Computed values

crystal; space group; case; method; remark; static permittivity; measured
Al₄SiC₄; P6₃mc; +2.25% [11-20] uniaxial strain, lateral dimensions fixed; r²SCAN; -; 15.1; -
Y₂GeMoO₈; I-4; -; GGA-PBEsol; -; 17.3; -
KRbAl2O4; I-4; -; r²SCAN; -; 8.9; -
Ba₃MoO₆; C2/m; -; r²SCAN; -; 36.5; -
Ba₃SSe₂; P-3m1; -; GGA-PBEsol; -; 14.0; -
Ga2O3; R-3; at 6 GPa; GGA-PBEsol; -; 14.2; Ga2O3 (β, monoclinic, C2/m) at ambient pressure: static permittivity = 10
CsRhSe₂; R-3m; -; GGA-PBEsol; doubtful; 16.0; -
ZnPtO₃; R3c; -; GGA-PBEsol; doubtful; 14.8; -
CuAlSiSe₄; I-4; -; GGA-PBEsol; -; 10.5; -
Ba₆ZrSe₆S₂; I4/mmm; -; r²SCAN; -; 13.6; -
LuScS₂O₆ClF; Pm; -; GGA-PBEsol; -; 9.9; -
YAsO₃; R3m; -; r²SCAN; -; 7.0; -
Fr₂Rb₄I₅Br; C2/m; -; r²SCAN; -; 5.1; -
Cu₂B₂STe₂Se; C2; -; GGA-PBEsol; doubtful; 12.0; -
YGa₂AlN₄; Pmm2; -; r²SCAN; -; 11.5; -
AgCs₂GaF₆; P-3m1; -; GGA-PBEsol; -; 6.6; -
chalcopyrite-type zinc germanium phosphide; -; -1.5% biaxial strain parallel to (001); r²SCAN; -; 12.1; unstrained ZnGeP2 (chalcopyrite, I-42d): static permittivity = 11.48
InGaSc2N4; R3m; on the lattice of InGaAl2N4; r²SCAN; -; 10.6; -
AgZnAsS4; I-4; -; r²SCAN; -; 9.5; -
BaSr₂CaTe₄; P2/m; +0.5% biaxial strain parallel to (100); GGA-PBEsol; -; 13.0; -
MgZnSSe; P-4m2; +2% biaxial strain in the (001) plane; GGA-PBEsol; -; 8.5; -
CsSiH₂; C2; -; GGA-PBEsol; -; 5.9; -
RbHS (rubidium hydrosulfide); P2₁/m; -; r²SCAN; -; 5.8; -
SiCN₂; Pmn2₁; +3% biaxial strain parallel to (001); GGA-PBEsol; -; 8.9; -
wurtzite ZnS; P63mc; +0.75% shear strain between [0001] and [1-100]; GGA-PBEsol; -; 8.8; unstrained ZnS (sphalerite, F-43m): static permittivity = 8.3 (mineral)
Be3MgS3Se; P3m1; -; BLYP+U; -; 7.9; -
Sr₂ScPO₆; Fm-3m; -; GGA-PBEsol; -; 22.6; -
CsBrF₂; Pnnm; -; GGA-PBEsol; -; 6.0; -
K₂CaMgAs₂; P-4m2; -; GGA-PBEsol; doubtful; 12.8; -
dolomite-type SrMgC₂O₆; -; -2% biaxial strain parallel to (0001); GGA-PBEsol; -; 9.1; -
orthorhombic ZnSiN2; Pna21; +5.4% shear strain between [001] and [100]; r²SCAN; -; 9.4; -
BeZn3S2Se2; Amm2; -; GGA-PBEsol; -; 9.2; -